Crystal  Symmetry  Functional  Remark  m_h* (harmonic average over directions) [m0]
SrCu2SiS4  I-42m  DFT-PBEsol  doubtful  0.692
PtSnS2Se  C2/m  optB88-vdW  -  0.944